DFT results

Formula & Case & Functional & Remark & Formation energy (charge +2) [eV] & Formation energy (charge +1) [eV] \\
\hline
self-trapped holes (a peroxide at charge +2) in amorphous In-Ga-Zn oxide (In:Ga:Zn = 2:1:2) & on atoms within a few Å of an O site at the top of the valence band, originally bonded to Zn at 1.91 Å, Zn at 1.95 Å, In at 2.04 Å, Zn at 2.22 Å, Fermi level at the conduction band minimum, against the perfect film & HSE06 (relaxed in HSE06) & a learned potential made the glass; not checked against measurements, and a related check on crystals missed; one site in one model & 3.54 & 1.86 \\